BaGe2O2N2 [Pbcn]
functional: r2SCAN shifted to the HSE06 gap
index of refraction for a-polarized light (589 nm): 2.00
refractive index at 589 nm for light polarized along b: 1.97
index of refraction along c at a wavelength of 589 nm: 2.00

AgTaF6 [P-31c]
functional: r2SCAN shifted to the HSE06 gap
ordinary-ray index of refraction at a wavelength of 589 nm: 1.54
index of refraction along c at a wavelength of 589 nm: 1.56

CsKRuF6 [Cm]
functional: r2SCAN shifted to the HSE06 gap
refractive index at 589 nm at 24° to the c axis: 1.57
refractive index at 589 nm for light polarized along b: 1.59
RI at 589 nm (vibration direction 24° from a): 1.60

MoOF [P3m1]
functional: r2SCAN+U+rVV10 shifted to the HSE06 gap
ordinary-ray index of refraction at a wavelength of 589 nm: 2.27
index of refraction along c at a wavelength of 589 nm: 1.98

Eu(CH3ON)2(HCO2)3 [C2]
functional: r2SCAN shifted to the HSE06 gap
refractive index at 589 nm at 9° to the c axis: 1.61
refractive index at 589 nm for light polarized along b: 1.62
refractive index at 589 nm for light polarized almost perpendicular to the bc plane: 1.63

CrTiV2O6 [R3]
functional: r2SCAN+U shifted to the HSE06 gap
ordinary-ray index of refraction at a wavelength of 589 nm: 3.00
index of refraction along c at a wavelength of 589 nm: 3.82

Na4CP2O7·2H2O [P-4]
functional: r2SCAN+rVV10 shifted to the HSE06 gap
ordinary-ray index of refraction at a wavelength of 589 nm: 1.55
index of refraction along c at a wavelength of 589 nm: 1.60

Na2AcNpO6 [P21/c]
functional: r2SCAN shifted to the HSE06 gap+SOC
refractive index at 589 nm at 18° to the c axis: 2.08
RI at 589 nm (vibration direction 16° from a): 2.08
refractive index at 589 nm for light polarized along b: 2.09

RbSr2SbO5 [Immm]
functional: r2SCAN shifted to the HSE06 gap
index of refraction for a-polarized light (589 nm): 1.82
refractive index at 589 nm for light polarized along b: 1.81
index of refraction along c at a wavelength of 589 nm: 1.85

TlF3 [Pnma]
functional: r2SCAN shifted to the HSE06 gap
index of refraction for a-polarized light (589 nm): 1.87
refractive index at 589 nm for light polarized along b: 1.80
index of refraction along c at a wavelength of 589 nm: 1.79

La2SiBr2 [P-3m1]
functional: r2SCAN+rVV10 shifted to the HSE06 gap
ordinary-ray index of refraction at a wavelength of 589 nm: 2.08
index of refraction along c at a wavelength of 589 nm: 3.06

LiB6O9F [Pna21]
functional: r2SCAN shifted to the HSE06 gap
index of refraction for a-polarized light (589 nm): 1.50
refractive index at 589 nm for light polarized along b: 1.55
index of refraction along c at a wavelength of 589 nm: 1.53